Computed values

CaMg4Zn in Pmma; r2SCAN meta-GGA; width of the hyperbolic range of photon energy 0.00 eV; chroma C* 1; lightness L* 91; redness a* -1; yellowness b* 0.0; least plasma energy over polarisations 3.78 eV